- *CH3C(O)O + *O → *CH2C(O)O + *OH on Ru(0001): optB88-vdW//rev-vdW-DF2 (remark: the same calculation in rev-vdW-DF2 missed its lab check; the barrier may be too low, as DFT didn't follow the whole path) activation barrier from the separately adsorbed reactants 1.89 eV